Computed values

According to r²SCAN+D3(BJ), AsSb$_{3}$P$_{2}$ (Cm) (remark: doubtful) has an excess enthalpy over a mechanical mixture of Cm AsP$_{5}$ and Cm AsSb$_{5}$ of 34.93 meV atom⁻¹. According to r²SCAN-L, AsSb$_{4}$P (Cm) (remark: doubtful: it includes the strain energy of another functional's geometry) has an excess enthalpy over a mechanical mixture of Cm AsP$_{5}$ and Cm AsSb$_{5}$ of 20.76 meV atom⁻¹.